{"formula": "Ti₄IrCu₃", "sg": "#99", "xc": "r2SCAN", "formation energy per atom [eV atom⁻¹]": -0.29}
{"formula": "Ni3PtAl8", "sg": "Pm-3m", "xc": "r2SCAN", "formation energy per atom [eV atom⁻¹]": -0.57}
{"formula": "Sn₂Si₃Ge₃", "sg": "#8", "xc": "SCAN", "remark": "doubtful: it includes the strain energy of another functional's geometry", "formation energy per atom [eV atom⁻¹]": 0.08}
{"formula": "Zr₂SiGeO₈", "sg": "#119", "xc": "PBEsol", "formation energy per atom [eV atom⁻¹]": -2.96}
{"formula": "In₃As₂", "sg": "#166", "xc": "PET-OMat-S (machine-learned potential)", "formation energy per atom [eV atom⁻¹]": -0.06}
{"formula": "CaMgC₃", "sg": "#31", "xc": "r2SCAN", "formation energy per atom [eV atom⁻¹]": -0.14}
{"formula": "ZrTa₃C₄", "sg": "#139", "xc": "PBEsol", "formation energy per atom [eV atom⁻¹]": -0.76}
{"formula": "SrCu₂Te₂", "sg": "#164", "xc": "BEEF-vdW", "formation energy per atom [eV atom⁻¹]": -0.66}
{"formula": "Ti2GeC", "sg": "R3m", "xc": "LDA", "remark": "doubtful: it includes the strain energy of another functional's geometry", "formation energy per atom [eV atom⁻¹]": -0.87}
{"formula": "Zn₅MgS₆", "sg": "#12", "xc": "SevenNet-0 (machine-learned potential)", "formation energy per atom [eV atom⁻¹]": -0.65}
{"formula": "Hf2MoPd", "sg": "Fm-3m", "xc": "r2SCAN", "formation energy per atom [eV atom⁻¹]": -0.44}
{"formula": "NbRhPb", "sg": "F-43m", "xc": "WC", "formation energy per atom [eV atom⁻¹]": -0.18}